First-principles data

r2SCAN run on CDy2Fe2Si2 in No. 12 finished: number of electrons in occupied 5d states per Dy atom = 2.2, number of electrons in occupied 3d states per Fe atom = 6.9, centroid of the occupied Fe 3d PDOS (EF = 0) = -2.38 eV, number of electrons in occupied 3p states per Si atom = 3.0, centroid of the occupied Si 3p PDOS (EF = 0) = -3.15 eV, number of electrons in occupied 2p states per C atom = 3.2